First-principles data

r²SCAN+rVV10 gives the etch step (*O)2SiF2 + COF2(g) → (*O)SiF3 + *OCOF (COF2 breaking the Si-O back bond; once the site has reacted with 1 HF) on amorphous SiO2 with 4.1 OH per nm² (at the Si that starts bonded to F at 1.57, F at 1.58, O at 1.59 and O at 1.61 Å, whose 1.61 Å bond breaks, 1.45 nm² cell) (remark: this method missed its lab check on barriers; one patch of a glass that a learned potential made; one site of one small amorphous model; the surface is metastable, as it has a lower form) an activation energy from the adsorbed state of 1.80 eV, a saddle-point energy relative to the separated-reactant asymptote of 1.23 eV and an Ea,rev of 1.83 eV. PW6B95-D3(BJ)//ωB97X-D3(BJ) (ωB97X-V for some structures) gives the silylation channel of the gas-phase WOCl4 + SiH4 reaction leading to WO(SiH3)Cl3 + HCl (remark: not checked against measurements) a ΔH‡(298 K) relative to separated reactants on the singlet surface of 126.1 kJ/mol. r²SCAN predicts that polar Pca2₁ orthorhombic Hf0.25Zr0.75O2 (0 GPa, Zr24Hf8O64 quasirandom supercell, single configuration, single domain, 1-axis on the long axis, 3-axis on the polarization vector as defined from cubic fluorite) (remark: not checked against measurements) has a C44 of 89 GPa, a C55 of 87 GPa and a C66 of 126 GPa. RPBE//rev-vdW-DF2 gives SiClI(ads) → SiCl(ads) + I(ads) on Si-terminated tetragonal MoSi2(112) an activation barrier relative to the adsorbed reactant of 0.08 eV. B2GP-PLYP-D3(BJ)//ωB97X-D3(BJ) predicts that the gas-phase ion-pair formation e⁻ + WO(NMe2)2 → WO(NMe2)⁺ + NMe2⁻ + e⁻ (remark: not checked against measurements; a ground state's spin is unsure) has a 0 K thermochemical threshold energy of 10.95 eV. HSE06 gives H_{i} in CdI2-type hafnium(IV) sulfide (Δμi = 0 for all elements, relative to the elemental phases) (remark: not checked against measurements) a formation energy (EF = Eg/2) of 0.27 eV, a thermodynamically stable charge state at EF = E_VBM + Eg/2 of 1 e, a formation energy E_f of the defect with charge +1 for a Fermi level at the top of the valence band of -0.65 eV and a formation energy E_f of the defect with charge -1 for a Fermi level at the top of the valence band of 2.59 eV. B2GP-PLYP-D3(BJ)//ωB97X-D3(BJ) gives gaseous GeF2(NH2) (name: amidodifluorogermanium) (remark: not checked against measurements) a vertical IE of 9.56 eV, an adiabatic IE of 8.45 eV, an EA_vert of 1.95 eV, an EA_ad of 2.77 eV and a VDE of the anion of 3.55 eV. r²SCAN+rVV10 gives an adatom of Y on free-standing monolayer 2H-MoS2 (remark: the same atoms are lower as another defect; not checked against measurements) a neutral formation energy referenced to hcp Y of 1.62 eV. transition-state theory on rev-vdW-DF2//r²SCAN+rVV10 predicts that the reaction BuSH → SBu* + H* (by S-H scission; BuSH = butanethiol) on native oxide of tungsten, modeled as amorphous WO3 with 4.1 OH per nm² (1.46 nm² supercell, gas pressure 10 Pa) (remark: this method missed its lab check on sticking probabilities; one patch of a glass that a learned potential made; the product can fall back, so it assumes a further step that takes 1 s; with estimated vibrations) has a log10(r_net / s⁻¹) per site at 150 °C, competing reactions neglected of -10.7, a log10(r_net / s⁻¹) per site at 250 °C, competing reactions neglected of -11.2, a log10(r_net / s⁻¹) per site at 350 °C, competing reactions neglected of -11.5 and a log10(r_net / s⁻¹) per site at 450 °C, competing reactions neglected of -11.8. r²SCAN predicts that one F atom replacing one O atom in amorphous In-Zn oxide (In:Zn atomic ratio 1:5) (charge -1, as a fluoride ion, with two electrons trapped near it, with F bonded to Zn at 2.01 Å, Zn at 2.10 Å, In at 2.35 Å) (remark: a learned potential made the glass; in a larger cell the conduction band may take its electrons) has a largest harmonic vibrational wavenumber with only the defect atoms free to move of 334 cm^-1 and a Bader charge q_Bader of that F of -0.82 e. rev-vdW-DF2 predicts that substitutional As on one Si site 5.1 Å below the Si-terminated PtSi(011) surface (lattice parameters b < a < c) has a height of As relative to the top atomic plane of the clean surface of -5.05 Å, a Δr(As) relative to the lattice site of 0.04 Å, a closest arsenic–platinum contact distance of 2.54 Å, a closest arsenic–silicon contact distance of 2.97 Å, a q_Bader(As) of 0.29 e and a greatest distance moved by a host atom of 0.13 Å. LDA on r²SCAN+rVV10 geometries gives a nonpolar o-phase (Pbcn) ZrO2 (100) film with 6 layers of metal ions and vacuum on both sides (5.0 × 5.6 × 5.2 Å cell setting, bare surfaces, lateral lattice parameters relaxed, areas from the unrelaxed slab) (remark: not checked against measurements) a parent bulk phase energy with the monoclinic (P21/c) bulk set to zero of 198.1 meV per cation. CCSD(T)//ωB97X-D3(BJ) predicts that W(CO)2(NH3)(g) dissociating to W(CO)2(g) and NH3(g) (remark: not checked against measurements) has a D_0 of 1.49 eV. rev-vdW-DF2 gives RhCl adsorbed on the Rh(111) surface a net Bader charge of the adsorbate of -0.21 e, a work function change upon adsorption at one adsorbate per 1.01 nm² of -0.11 eV and a wavenumber of the stiffest harmonic adsorbate mode of 238 cm^-1. LAK on r²SCAN geometries gives an O atom (bonded to 1 In, 1 Ga and 1 Zn; 1.95 Å from the defect) at interstitial H (charge -1; as a hydroxyl; nearest metals Zn at 2.4 Å, Zn at 2.5 Å, Ga at 2.5 Å, Ga at 2.8 Å and In at 3.2 Å) in amorphous phase of In-Ga-Zn-O with 1:1:4 cation stoichiometry (remark: such values missed their lab check; a learned potential made the glass; it may ionize in a larger cell; metals trap two of the electrons, and in HSE06 such forms are almost never as stable as charge +1; includes a lasting rearrangement of the glass) a nuclear quadrupole coupling constant C_Q of ¹⁷O of 4.74 MHz. r²SCAN gives a Zn atom (bonded to 3 O; to 4 O without the defect; 1.50 Å from the defect) at an O vacancy (charge 0; the missing O was bonded to 2 In and 2 Zn; nearest metals Zn at 1.5 Å, In at 1.9 Å, In at 2.4 Å, Zn at 2.6 Å and Zn at 3.0 Å) in indium zinc oxide (amorphous, 1 In per 3 Zn) (remark: not checked against measurements; a learned potential made the glass; it may ionize in a larger cell; includes a lasting rearrangement of the glass; with the core hole its sign may differ) an initial-state ΔBE(Zn 1s) vs. the Zn mean in the defect-free film of 0.51 eV and a defect-induced initial-state shift in the Zn 1s binding energy of the same atom of 0.42 eV. HSE06 predicts that Y_{i} in elemental silicon (charge +1, spin 1, about C3v symmetry, nucleus: Si with 4 Si at 2.31 to 2.35 Å, 4.87 Å from the atom with the most spin, mean of 3 alike) (remark: the ground state is unsure; the isotropic part lacks core polarization) has a ²⁹Si isotropic hyperfine coupling constant of -8.21 MHz and an axial component b of the ²⁹Si hyperfine tensor (A∥ = a + 2b) of 0.16 MHz. PBEsol gives Gd-doped wurtzite AlN with Gd on 16.7% of cation sites ((0001) film, εxx = εyy = +1%, single SQS cell (Al40Gd8N48)) (remark: not checked against measurements) a vL along c at constant D of 8.11 km s⁻¹. RPBE//r²SCAN+rVV10 gives the etch step *CoF + *F → CoF2(g) (the Co is an adatom, and takes F from the terrace) on Co(0001) with 4.8 F per nm² on its terrace (0.84 nm² cell) (remark: not checked against measurements) an activation barrier relative to the initial state of 0.25 eV and a backward barrier from the adsorbed product state of 0.27 eV. LAK on r²SCAN geometries gives a Ga atom (neighbours O at 1.84, 1.87, 1.90 and 1.98 Å; nearest metal In at 2.96 Å; 4.84 Å from the defect) at an O vacancy holding one H (charge 0; as H on metal; the missing O was bonded to 3 Ga; nearest metals Ga at 1.6 Å, Ga at 1.9 Å, Ga at 2.3 Å, Ga at 3.4 Å and Ga at 3.6 Å) in amorphous In-Ga oxide (In:Ga = 1:5) (remark: a learned potential made the glass; this form is never the stable one in HSE06) a s-channel spin population in the atom's projector augmented-wave sphere of 0.003 electrons, an atomic p spin population (PAW sphere) of 0.003 electrons and a net spin of d character in the atom's projector augmented-wave sphere of 0.005 electrons. r²SCAN-D4//ωB97X-D3(BJ) gives the electron-induced heterolytic dissociation SnCl2(C2H4) → SnCl2⁻ + C2H4⁺ in the gas phase (remark: not checked against measurements) a 0 K thermochemical threshold energy of 8.87 eV. ωB97X-D3(BJ) gives gaseous MoO2(acac)2⁺ (doublet, cation of: bis(acetylacetonato)dioxomolybdenum) a zero-point vibrational energy (ZPVE) of 6.334 eV. r²SCAN predicts that Si substituting for Co at the Σ3 (112)[1-10] symmetric tilt grain boundary in fluorite CoSi2 (solute concentration per unit boundary area: 2.89 nm⁻²) (remark: the solute changed the boundary's structure) has a nearest-neighbor Si-Co distance (shortest) of 2.27 Å, a shortest Si–Si interatomic distance of 2.41 Å, a net Bader charge of the Si solute atom of -0.22 e and a normal expansion relative to the clean grain boundary of 0.12 Å. r²SCAN+rVV10//rev-vdW-DF2 predicts that the (10-10) surface of Ti5Si3 in P63/mcm (outer planes as cut: Si2/Si2/Ti2/Ti2 at depths of 0.0/1.4/1.8/2.3 Å) (remark: not checked against measurements) has a work function Φ of 5.21 eV. Experimentally, Ti5Si3 (P63/mcm) has a work function of 3.71 eV. rev-vdW-DF2//r²SCAN+rVV10 gives the etch step *AuCl2 + *Cl → AuCl3(g) (the Au is an adatom, and takes Cl from the terrace) on Au(111) with a terrace Cl coverage of 0.9 nm⁻² (1.16 nm² surface cell) (remark: not checked against measurements) a reaction energy with the separated products as the final state of 3.40 eV, a reaction energy to the adsorbed product in its lowest form found of 0.47 eV and an energy cost of releasing the gaseous product from its lowest adsorbed form found of 2.94 eV. binary-encounter-Bethe (BEB) theory on Hartree-Fock orbitals with an ωB97M-V threshold predicts that gaseous W(NH2)2 (name: diamidotungsten) (remark: not checked against measurements; Hartree-Fock's electronic state may differ from DFT's; a ground state's spin is unsure) has an electron-impact total ionization cross section (TICS) at 50 eV of 10.7 Å², an electron-impact total ionization cross section (TICS) at 70 eV of 11.1 Å², an electron-impact total ionization cross section (TICS) at 100 eV of 10.7 Å², an electron-impact total ionization cross section (TICS) at 200 eV of 8.47 Å², an electron-impact total ionization cross section (TICS) at 500 eV of 4.98 Å² and an electron-impact total ionization cross section (TICS) at 1000 eV of 3.02 Å². a collision-limit estimate on ωB97M-V//PBE0-D3(BJ) gives the gas-phase reaction InCl2(OH) → InCl(OH) + Cl (remark: not checked against measurements) a log10 of the upper-bound first-order rate constant (s⁻¹) in the high-pressure limit at 200 °C of -23.6, a log10 of the upper-bound first-order rate constant (s⁻¹) in the high-pressure limit at 300 °C of -16.6 and a log10 of the upper-bound first-order rate constant (s⁻¹) in the high-pressure limit at 400 °C of -11.6. HSE06 on r²SCAN geometries predicts that Mo substituting for Si at the 90° Si-core basal Shockley partial in carborundum in P63mc (4H polytype, Burgers vector 1/3⟨1-100⟩, line along ⟨11-20⟩, glide plane (0001), core structure: glide set, with the double-period reconstruction, one defect per 12.3 Å of line) (remark: the same calculation in r2SCAN missed its lab check in Si) has a dislocation binding energy of the defect with charge 0, positive if attractive of 1.09 eV and a dislocation binding energy of the defect with charge +1, positive if attractive of 1.20 eV. r²SCAN-D4//ωB97X-D3(BJ) gives the HOPHO2 + H⁻ channel of DEA to gaseous H3PO3 (parent molecule: phosphonic acid) (remark: not checked against measurements) a 0 K thermochemical threshold energy of 3.80 eV. rev-vdW-DF2 on r²SCAN+rVV10 geometries gives the reaction Al-O + HCl → Al-Cl + H-O of one molecule with one Al-O bond in amorphous Al2O3 (at one 1.88 Å bond picked for a low transition state, with the attacked Al bonded to 5 O, and the leaving O to 3 Al at angles of 94° and 131° to the bond) (remark: the same calculation in r2SCAN+rVV10 missed its lab check on reaction energies; a learned potential made the glass; other bonds change too; the search is unsure in glasses with a metal; the molecule falls apart with no barrier; the attacked bond doesn't fully break) a ΔE_rxn (vs. free molecule + empty glass, negative = favourable) of -0.21 eV. LAK on r²SCAN geometries gives an O atom (neighbours Ga at 1.82 Å (which has 3 O), Zn at 1.88 Å (4 O), Zn at 2.06 Å (4 O); 3.15 Å from the defect) at an O vacancy (charge +1; the missing O was bonded to 1 In, 2 Ga and 1 Zn; nearest metals Ga at 1.9 Å, Zn at 2.0 Å, In at 2.3 Å, Ga at 2.5 Å and Ga at 3.1 Å) in amorphous In-Ga-Zn oxide (In:Ga:Zn = 1:2:1) (remark: a learned potential made the glass; this form is never the stable one in HSE06) a s-channel spin population in the atom's projector augmented-wave sphere of 0.003 electrons and an atomic p spin population (PAW sphere) of 0.060 electrons. PBEsol gives Mn at the Mo(110)/Si-terminated 3C-SiC(111) coincidence interface (1 solute per 0.84 nm², 6:5 surface unit cell match, twist angle 19.5°, SiC strain 2.3% and 0.2%) (remark: the same calculation in r2SCAN missed its lab check; an idealized interface, with no sites tried inside the SiC; includes a transfer of charge that parted faces wouldn't have) a ΔW_sep per solute atom (Rice-Wang), solute on the SiC fracture surface, negative for embrittlement of 0.02 eV.